Compound & Space group & Functional & DMC correction to the cohesive energy [eV atom⁻¹] \\
\hline
Na8As2Se & C2/m & diffusion Monte Carlo on cohesion (with LDA's fixed nodes, against r2SCAN+rVV10) & -0.07 \\
SiAsSe & C2/m & diffusion Monte Carlo on cohesion (with LDA's fixed nodes, against r2SCAN+rVV10) & -0.15 \\
wurtzite MgSe & P63mc & diffusion Monte Carlo on cohesion (with LDA's fixed nodes, against r2SCAN) & -0.02 \\
CaAl2O4 & P21/m & diffusion Monte Carlo on cohesion (with LDA's fixed nodes, against r2SCAN+rVV10) & -0.16 \\
dehydroxylated pyrophyllite (Al2Si4O11) & P-1 & diffusion Monte Carlo on cohesion (with LDA's fixed nodes, against r2SCAN+rVV10) & -0.02 \\
MgScAlO4 & R3m & diffusion Monte Carlo on cohesion (with LDA's fixed nodes, against r2SCAN) & -0.04 \\
NaLiB2N2H10 & P-1 & diffusion Monte Carlo on cohesion (with LDA's fixed nodes, against r2SCAN) & 0.03 \\
BaSeF & C2/m & diffusion Monte Carlo on cohesion (with LDA's fixed nodes, against r2SCAN+rVV10) & -0.19 \\